PET-OMAD-S+D3(BJ) (machine-learned potential) gives monoclinic SbSe2 (space group C2/m) ((001) plane strained biaxially by +1%) an energy relative to the unstrained cell of 1.407 meV/atom and a mean in-plane stress, positive in tension of 0.934 GPa.
r2SCAN gives InCuSSe (space group C2/m) a formation energy of -0.51 eV per atom.
r2SCAN predicts that monoclinic TaV5O12 (space group C2/m) has a volume of 10.2 Å³ per atom.
PBEsol gives tetragonal Ba2Cu2AsSbF2 (space group P4mm) a density of states within about 0.2 eV of the Fermi level of 0.348 states/eV per atom.
r2SCAN gives tetragonal VTl2F4 (space group I4/mmm) ((110) plane strained biaxially by -2%) a lattice constant a of 4.144 Å, a lattice constant c of 13.67 Å, a density of 7.583 g/cm³, a mean distance to the nearest neighbour of 2.249 Å, a shortest distance from V to its first shell of neighbours of 2.060 Å and a longest distance from V to its first shell of neighbours of 2.072 Å.
PET-OMat-S (machine-learned potential) predicts that orthorhombic HfSnMnN (space group Cmcm) (remark: doubtful: it includes the strain energy of another functional's geometry) has a formation energy of -0.14 eV per atom.
r2SCAN predicts that VPd7 (space group I4/mmm) (+3% biaxial strain in the (110) plane) has a mean in-plane stress, positive in tension of 9.035 GPa.
r2SCAN+D3(BJ) gives SbS2 (space group C2/m) (-1.5% biaxial strain in the (001) plane) a hole mass (harmonic mean over directions) of 0.380 m_e, an energy relative to the unstrained cell of 3.334 meV/atom and a mean in-plane stress, positive in tension of -1.478 GPa.